formula, system, method, remark, "ν_min(Cl) (lowest of 3 modes, fixed host) [cm⁻¹]", "Cl local vibrational mode (LVM) frequency, middle of three, host frozen [cm⁻¹]", "Cl local vibrational mode (LVM) frequency, highest of three, host frozen [cm⁻¹]"
atomic Cl on the Si/Ti-terminated C54-TiSi2(131) surface, "axes a < b < c, 1.4 Cl atoms/nm², most stable site", rev-vdW-DF2, -, 27, 44, 305
subsurface chlorine occupying an interstitial position in Si-terminated IrSi(011), "a, b, c labelled so that b < a < c, 1.3 Cl atoms per square nanometre, most stable site 2.15 to 4.3 Å beneath the surface", rev-vdW-DF2, "a whole plane shifted sideways, so it may depend on the slab's size; metastable, as a structure with a displaced host atom lies lower", 257, 278, 375